DFT results

Cu2InAlO4 (P2/m)
functional: MACE-MPA-0 (machine-learned potential)
Voigt–Reuss–Hill shear modulus: 52.22 GPa
Young's modulus (Voigt–Reuss–Hill average): 139.2 GPa

orthorhombic Nb-Rh-Co-Ag compound NbRhCoAg (Pmmm), (001) in-plane biaxial strain of +3%
functional: r²SCAN
V/N: 15 Å3/atom

rhombohedral Mg2TiGeO6 (R3), at p = 15 GPa
functional: PBEsol
directionally averaged hole effective mass (harmonic mean): 1.523 m_0

CuAlSn2O6 (R3)
functional: PBE+U
calculated VBM–CBM gap: 0.0 eV

orthorhombic IrRuSi2 (iridium ruthenium silicide) (Pmn21), using the IrNiSi2 cell parameters
functional: PBE
calculated VBM–CBM gap: 0.0 eV

tetragonal Cs-Mg-Bi compound CsMgBi (P4/nmm)
functional: r²SCAN
effective mass of electrons: 0.12 m_0

monoclinic PdNi3Ge4 (palladium nickel germanide) (Pm), at p = 15 GPa
functional: PBE
V/N: 13 Å3/atom

tetragonal PtCdSeTe (P4/mmm)
functional: LDA
remark: doubtful
mean Fermi velocity ⟨v_F⟩: 8.699 10⁵ m/s

cubic Li-Mg-In compound Li2MgIn (Fm-3m)
functional: PBE
formation energy from the elements: -0.2 eV/atom

HfZrO4 (Pc), -1% biaxial strain in the (010) plane
functional: PET-OMat-S (machine-learned potential)
V/N: 11 Å3/atom

monoclinic CoNiGeSi (P21/m), (001) in-plane biaxial strain of -4.5%
functional: PBEsol
remark: doubtful: the average over energy may be far from the value at the Fermi level itself, and can even change the other way
N(E) within ~0.2 eV of E_F: 0.385 states/eV per atom

trigonal AlBN2 (P3m1), -4.5% equibiaxial strain in (0001), other strain components zero
functional: HSE06@PBE
calculated lowest direct band-gap energy E_dir: 5.838 eV